DFT results

Q: What does ωB97M-V//ωB97X-D3(BJ) give for the gas-phase dissociative ionization e⁻ + AlCl3(NMe3) → AlCl2(NMe3)⁺ + Cl + 2 e⁻ (remark: not checked against measurements)?
A: The thermodynamic threshold (T = 0 K) is 11.19 eV.

Task: estimate the PBE0-D3(BJ)//ωB97X-D3(BJ) result for the gas-phase dissociative electron attachment e⁻ + BMe2(OSiH3) → BMe(OSiH3)⁻ (rearranged) + CH3 (remark: not checked against measurements).
Answer: thermodynamic threshold (T = 0 K) 2.42 eV

Q: What does PBE0-D3(BJ)//ωB97X-D3(BJ) give for the gas-phase dissociative ionization e⁻ + EtOH → OEt⁺ (rearranged) + H + 2 e⁻ (parent molecule: ethanol)?
A: The thermodynamic threshold (T = 0 K) is 10.57 eV.

Q: What does CCSD(T)//ωB97X-D3(BJ) give for dissociative ionization of gaseous P(NH2) to P + NH2⁺ + 2 e⁻ by electron impact (remark: not checked against measurements; a ground state's spin is unsure)?
A: The thermodynamic threshold (T = 0 K) is 14.12 eV.

Q: What does r2SCAN-D4//ωB97X-D3(BJ) give for the gas-phase DEA reaction TaOF + e⁻ → TaF + O⁻ (remark: not checked against measurements)?
A: The thermodynamic threshold (T = 0 K) is 6.80 eV.

Q: What does ωB97M-V//ωB97X-D3(BJ) give for the CFBr2⁻ + Br dissociation channel of electron attachment to an isolated CFBr3 molecule (remark: not checked against measurements)?
A: The thermodynamic threshold (T = 0 K) is 0.14 eV.

Task: estimate the PBE0-D3(BJ)//ωB97X-D3(BJ) result for the gas-phase ion-pair formation e⁻ + ZnFBr → ZnF⁺ + Br⁻ + e⁻ (remark: not checked against measurements).
Answer: thermodynamic threshold (T = 0 K) 10.05 eV

Q: What does B2GP-PLYP-D3(BJ)//ωB97X-D3(BJ) give for the reaction SiCl(NH2)3(g) + e⁻ → SiCl(NH2)2⁺(g) + NH2⁻(g) + e⁻ (remark: not checked against measurements)?
A: The thermodynamic threshold (T = 0 K) is 10.20 eV.